| crystal | space group | case | theory | ¹¹B→¹⁰B isotope shift of the harmonic frequency for the defect's B atom [1/cm] |
|---|---|---|---|---|
| zinc-blende GaAs | F-43m | As on Ga's site next to B on Ga's site, charge +2, Cs symmetry, local vibrational mode: the 3rd highest of 3 | r2SCAN | 20.3 |